Computed values

Task: estimate the r²SCAN result for the recoil ejection of ZnF from the surface of fluorinated wurtzite ZnO(0001), with 5.6 bridging F per nm² (kick along the outward normal to the group ZnF as a whole with ligands that it shared with its neighbours, which has 3 Zn-O, 1 Zn-F and 2 F-Zn bonds to the surface and whose Zn lies 1.10 Å below the highest atom, 1.08 nm² cell at 0 K).
Answer: average net atomic charge (Bader) per F atom bonded to it before the recoil is applied -0.78 e, average net atomic charge (Bader) per O atom bonded to it before the recoil is applied -1.25 e and average net atomic charge (Bader) per Zn atom bonded to it before the recoil is applied 1.33 e

Q: What does r²SCAN give for the recoil ejection of ZrF from the surface of m-ZrO₂(1̄11) surface, modified from bare by replacing O with 2 F (0.8 nm⁻²) (kick along the outward surface normal applied to ZrF as a unit, bridging ligands included, 5 Zr-O, 1 Zr-F and 1 F-Zr surface bonds, Zr 1.15 Å beneath the topmost atom, 1.33 nm² supercell, T = 0 K)?
A: The average net atomic charge (Bader) per F atom bonded to it before the recoil is applied is -0.78 e, the average net atomic charge (Bader) per O atom bonded to it before the recoil is applied is -1.31 e and the average net atomic charge (Bader) per Zr atom bonded to it before the recoil is applied is 2.67 e.